{"compound": "freestanding (001)-oriented HfO₂ thin film 8 cation layers thick, cut from the ferroelectric orthorhombic Pca2_1 phase", "system": "polar axis: c, cell area: 26 Å², adsorbed H₂O: 2 per face, H⁺ moved from positive to negative face: 1", "method": "r2SCAN on r2SCAN+rVV10 geometries", "remark": "not checked against measurements; rough, as the bare film leaves this phase", "energy change from the bare film (per cell, taking up H2O, negative if favorable) [eV]": -5.657}